When Cs2 Pb2 S2 Se1 (space group C2/m) is calculated with r2SCAN+rVV10, the occupation n_5p per Cs atom is 6.0, the Cs 5p-band center vs. VBM (occupied states) is -8.38 eV, the occupation n_6s per Pb atom is 1.8, the Pb 6s-band center vs. VBM (occupied states) is -7.55 eV, the occupation n_6p per Pb atom is 1.8 and the occupation n_4p per Se atom is 4.9.
We ran r²SCAN on F9 Li1 Rb3 Tl2 (space group P3̄m1) and found that its occupation n_2p per F atom is 5.7 and its centre of gravity of the occupied F 2p states with respect to the Fermi energy is -4.71 eV.
When Ra2AcBiO6 (space group R-3) is calculated with r²SCAN, the occupation n_5f per Ac atom is 0.6, the Ac 5f-band center vs. VBM (occupied states) is -1.61 eV, the occupation n_2p per O atom is 5.0 and the O 2p-band center vs. VBM (occupied states) is -1.31 eV.
We ran r2SCAN+rVV10 on Cs2 Pd1 Po2 (space group Immm) and found that its occupation n_5p per Cs atom is 6.0, its Cs 5p-band center vs. VBM (occupied states) is -9.25 eV, its occupation n_4d per Pd atom is 9.3, its Pd 4d-band center vs. VBM (occupied states) is -2.23 eV, its occupation n_6p per Po atom is 4.7 and its Po 6p-band center vs. VBM (occupied states) is -1.84 eV.